First-principles data

[r²SCAN] (10-11) As1 Ba1 Na1 surface [P63/mmc] (remark: perhaps lowered by a distortion): surface energy = 0.47 J m⁻²
[r²SCAN] (102) Ba2 Cu3 O7 Sr1 surface [Pmmm]: surface energy = 0.91 J m⁻²